First-principles data

Compound, Symmetry, System, Theory, Remark, Result, measured
4H-CSi, -, complex of the C self-interstitial and substitutional As on the Si site, HSE06, -, pair binding energy (> 0 is attractive) for Fermi level at the valence band maximum -1.37 eV; pair binding energy (> 0 is attractive) for Fermi level in the middle of the gap -0.06 eV; pair binding energy (> 0 is attractive) for Fermi level at the conduction band minimum 1.30 eV; pair binding energy (> 0 is attractive) for neutral defects 1.31 eV, -
Ge4Lu6O17, "P2/c, no. 13", "neutral O vacancy, Wyckoff position 2e at (0, 0.53, 0.25), O-rich limit", r²SCAN, -, unrelaxed E_form 4.60 eV; total magnetic moment change ΔM 0.0 Bohr magnetons, -
monoclinic Ba2MgO7Si2, -, "substitutional Al on the Si site, Δμ at the growth limit of lowest defect ΔHf", r2SCAN with HSE06 band edges, further charges may be stable, defect formation energy at mid-gap 0.34 eV, -
AgIn3As2S2, P-4m2, "(112) surface, ending in S (out of AsS) over In, As (out of AsS) and AgIn", r2SCAN+rVV10, -, mean tensile surface stress (τ11 + τ22)/2 0.4 N/m, -
GeO5Pb3, "P21, no. 4", "substitutional vanadium on the Ge site, Δμ at the growth limit of lowest defect ΔHf", r2SCAN with HSE06 band edges, further charges may be stable, charge-state +1 formation energy (EF at the VB maximum) -1.98 eV; charge-state 0 formation energy (EF at the VB maximum) 0.40 eV; charge-state -1 formation energy (EF at the VB maximum) 3.98 eV, -
InNbO4, "P2/c, no. 13", antisite Nb on the In sublattice, r2SCAN with HSE06 band edges, further charges may be stable, number of unpaired electrons in the +2 charge state 0.00; number of unpaired electrons in the +1 charge state 1; number of unpaired electrons in the 0 charge state 2, -
ordered AgGaTe0.5Se1.5, "C2, no. 5", "substitutional N on the Se site, Wyck. 2b, frac. coords. 0 0.26 0.5", r2SCAN+rVV10 with HSE06 band edges, -, (0/-) thermodynamic transition level above the valence band edge 0.04 eV; (0/-) thermodynamic transition level below the conduction band edge 1.33 eV, -
open-framework Si (Si24), Cmcm, "(010) surface, ending in Si over Si and Si, from the bulk band edges", r²SCAN, -, conduction band minimum below the vacuum level 4.2 eV, "Si (diamond, Fd-3m): electron affinity 4.01 eV (298 K)"
Ca5P8, "C2/m, no. 12", "Ca vacancy, 2a site, fractional coordinates 0, 0, 0, growth limit where the defect forms most readily", r2SCAN with HSE06 band edges, -, defect formation energy at mid-gap 2.02 eV, -
Ag2F2O6Se2Zr, "Cmce, no. 64", "O vacancy, on the 16g position, fractional coordinates 0.18, 0.07, 0.49", r2SCAN with HSE06 band edges, further charges may be stable, (2+/+) thermodynamic transition level above the valence band edge 0.80 eV; (2+/+) thermodynamic transition level below the conduction band edge 2.95 eV; (+/0) thermodynamic transition level above the valence band edge 1.68 eV; (+/0) thermodynamic transition level below the conduction band edge 2.08 eV, -
Cs2Zn(N3)4, Pca21, "(100) surface, ending in Cs over 3 N", r²SCAN, -, specific surface energy 0.2 J m-2, -
K4HgAs2, R-3m, "(0001) surface, ending in K over As, from the bulk band edges", HSE06, -, valence band maximum below the vacuum level 2.8 eV, -
MnSiF6, R-3, "(01-12) surface, ending in F over 2 F, from the bulk band edges", r2SCAN+U, -, conduction band minimum below the vacuum level 2.7 eV, -
ordered Mg0.2Cd0.8S, "I-4, no. 82", substitutional Li on the Cd site, r2SCAN+rVV10 with HSE06 band edges, -, number of unpaired electrons in the +1 charge state 0.00; number of unpaired electrons in the 0 charge state 1; number of unpaired electrons in the -1 charge state 0.00, -
MgO9Sr3Ta2, "P-3m1, no. 164", "(01-12)-oriented surface, half a layer of O termination above SrTaO, from the bulk band edges", HSE06, -, conduction band minimum below the vacuum level 1.8 eV, -
GaMg2N4Sb, "Pmn21, no. 31", substitutional Fe on the Mg site, r2SCAN with HSE06 band edges, -, number of unpaired electrons in the +2 charge state 4; number of unpaired electrons in the +1 charge state 5; number of unpaired electrons in the 0 charge state 4, -